Simulation summary

When BeHgZn2Te4 in #6 is calculated with DFT-PBEsol, the shortest bond length from Hg to its first coordination sphere is 2.762 Å and the longest Hg bond length in the first coordination shell is 2.769 Å.